Calculated properties

Task: estimate the LDA result for anatase TiO2:Ge (3 Ge_Ti per 8 f.u.) (one SQS realization, zero-stress geometry, s.g. P2, axes in the parent anatase setting with a ≤ b, fixed-cell monodomain response at 0 K) (remark: the same calculation in r2SCAN+rVV10 missed its lab check).
Answer: mean zero-frequency dielectric permittivity ε(0) 23.5, ε_s along a 25.4, static ε_r along b 25.4 and static k value in the c direction 19.8

Task: estimate the r2SCAN+rVV10 with PBEsol's Born charges and ε∞ result for rocksalt MgO with 2 Mg replaced by Be in a supercell of 16 formula units (one quasi-random cell, (001) film clamped to the lattice of TiN, space group P1, pseudocubic axes a ≤ b, single domain at 0 K and fixed strain) (remark: this method missed its lab check; r2SCAN+rVV10 misses the rise in permittivity seen in real (Be,Mg)O films).
Answer: mean zero-frequency dielectric permittivity ε(0) 10.1, out-of-plane static dielectric constant 8.64, ε_s along a 10.5, static ε_r along b 11.3 and static k value in the c direction 8.65

Q: What does LDA give for polar orthorhombic (Pca21) HfO2 with Lu on 12.5% of the cation sites and Ta on 12.5% of the cation sites (stress-free, one quasi-random Hf24Lu4Ta4O64 cell)?
A: The ε_r^S (static, mean) is 21.9, the low-frequency dielectric constant along [100], the long axis, at constant strain is 19.8, the ε_b at fixed strain (static) is 24.4 and the static dielectric tensor component ε_33 at fixed strain, with 3 along the polar axis c is 21.4.

Task: estimate the r2SCAN+rVV10 result for the P21/c monoclinic phase of HfO2 with Be dopants at 3.12% of cation sites and charge-neutralizing O vacancies at 1.56% of sites (fully relaxed, single Hf31BeO63 SQS).
Answer: ε_r^S (static, mean) 16.9, smallest principal component of the clamped static dielectric tensor 14.1, second-largest principal static permittivity at constant strain 17.9 and largest principal low-frequency dielectric constant, clamped (fixed strain) 18.9

Q: What does PBEsol give for tetragonal (P42/nmc) ZrO2 with Ga on 6.25% of the cation sites and compensating vacancies on 1.56% of the O sites (clamped to the polar phase's (001) plane at -3% biaxial strain, in its own lowest orientation, one quasi-random Zr30Ga2O63 cell) (remark: the same calculation in r2SCAN+rVV10 missed its lab check)?
A: The ε_r^S (static, mean) is 38.3, the zero-frequency relative permittivity along the film normal at constant strain, with the tetrad axis parallel to the normal is 19.6, the smallest principal component of the clamped static dielectric tensor is 19.6, the second-largest principal static permittivity at constant strain is 42.5 and the largest principal low-frequency dielectric constant, clamped (fixed strain) is 52.7.

Q: What does r2SCAN+rVV10 give for La,Ga-codoped t-ZrO2 (P42/nmc) with 3.12% La and 3.12% Ga on the cation sublattice and 1.56% of O sites vacant for charge compensation (fully relaxed, single Zr30LaGaO63 SQS) (remark: this method missed its lab check)?
A: The ε_r^S (static, mean) is 43.5, the smallest principal component of the clamped static dielectric tensor is 21.5, the second-largest principal static permittivity at constant strain is 49.1 and the largest principal low-frequency dielectric constant, clamped (fixed strain) is 60.0.

Q: What does LDA give for polar orthorhombic (Pca21) ZrO2 with Nd on 6.25% of the cation sites and compensating vacancies on 1.56% of the O sites (stress-free, one quasi-random Zr30Nd2O63 cell)?
A: The ε_r^S (static, mean) is 25.5, the low-frequency dielectric constant along [100], the long axis, at constant strain is 21.5, the ε_b at fixed strain (static) is 26.9 and the static dielectric tensor component ε_33 at fixed strain, with 3 along the polar axis c is 28.1.

Q: What does LDA give for monoclinic (P21/c) Hf0.5Zr0.5O2 with S on 6.25% of the anion sites (stress-free, one quasi-random Hf16Zr16O60S4 cell)?
A: The ε_r^S (static, mean) is 20.6, the smallest principal component of the clamped static dielectric tensor is 17.2, the second-largest principal static permittivity at constant strain is 21.1 and the largest principal low-frequency dielectric constant, clamped (fixed strain) is 23.5.

Q: What does r2SCAN+rVV10 give for polar orthorhombic (Pca21) Hf0.5Zr0.5O2 with V on 12.5% of the cation sites and N on 6.25% of the anion sites (stress-free, one quasi-random Hf14Zr14V4O60N4 cell)?
A: The ε_r^S (static, mean) is 28.1, the low-frequency dielectric constant along [100], the long axis, at constant strain is 20.8, the ε_b at fixed strain (static) is 31.3 and the static dielectric tensor component ε_33 at fixed strain, with 3 along the polar axis c is 32.3.

Task: estimate the r2SCAN result for (Lu, Nb) co-doped monoclinic ZrO2 (P21/c) with 12.5% Lu and 12.5% Nb on the cation sites (fully relaxed, single Zr24Lu4Nb4O64 SQS).
Answer: ε_r^S (static, mean) 21.2, smallest principal component of the clamped static dielectric tensor 17.0, second-largest principal static permittivity at constant strain 22.3 and largest principal low-frequency dielectric constant, clamped (fixed strain) 24.4

Task: estimate the r2SCAN+rVV10 with PBEsol's Born charges and ε∞ result for Ruddlesden-Popper Ca3Zr2O7 ((001) film at 0% biaxial strain, space group Cmc21, the ideal Ruddlesden-Popper cell's axes a ≤ b, single domain at 0 K and fixed strain) (remark: not checked against measurements).
Answer: mean zero-frequency dielectric permittivity ε(0) 25.0, out-of-plane static dielectric constant 21.7, ε_s along a 26.6, static ε_r along b 26.6 and static k value in the c direction 21.7

Task: estimate the r2SCAN result for polar orthorhombic (Pca21) ZrO2 with Ca on 3.12% of the cation sites and compensating vacancies on 1.56% of the O sites ((001) film, ε_xx = ε_yy = -1%, single SQS cell (Zr31CaO63)) (remark: not checked against measurements).
Answer: ε_r^S (static, mean) 24.9, static dielectric constant perpendicular to the film plane at constant strain 27.8, ⟨ε_∞⟩ 4.97, low-frequency dielectric constant along [100], the long axis, at constant strain 21.1, ε_b at fixed strain (static) 25.7 and static dielectric tensor component ε_33 at fixed strain, with 3 along the polar axis c 27.8